SrCaCr(PO4)2 (space group P-1) was studied in r2SCAN+U, where its calculated minimum direct band gap equals 3.22 eV and its calculated energy gap including spin-orbit interaction equals 3.20 eV.